DFT results

Hf2VAu [P4/nmm] | r²SCAN | volume per atom: 19 A^3/atom
Mn2PtTe [I4/mmm] | r2SCAN+rVV10 | net magnetization: 0.0 Bohr magnetons per atom
CoNi2Be3 [P-3m1] | r²SCAN | volume per atom: 9 A^3/atom
TiIr2O7 [C2/m] | r2SCAN+rVV10 | D_calc: 8.32 g/cc | ΔE vs. competing phases: 118 meV/atom | cohesive energy: 5.50 eV per atom | D(EF): 0.15 per eV per atom
Li4CoFeS4 [P-42m] | r²SCAN | E_f: -1.0 eV per atom
NiPd5Hg4 [P4/m] | r2SCAN+DMFT at 600 K with a fixed double counting | percentage of magnetic-ion-derived states at the poorer edge of the DMFT gap Eg, reported as 0 if Eg is zero or set by a wide band: 0.00 %
Sc2WO5 [P4_2/m] | r²SCAN | theoretical direct band gap: 0.68 eV
Li12AgTi5Si6O29 [P4mm] | r²SCAN | volume per atom: 10 A^3/atom
SrPb(SeO4)2 [I-4] | AFQMC on cohesion (against r2SCAN) | AFQMC correction to the cohesive energy: 0.04 eV per atom
Zn3InAlN4 [Pc] | r²SCAN | E_f: -0.4 eV per atom
2H-barium nickelate | r²SCAN | B0: 99 GPa
Cs4SnGe6Si2 [Cm] | r2SCANh | net magnetization: 0.0 Bohr magnetons per atom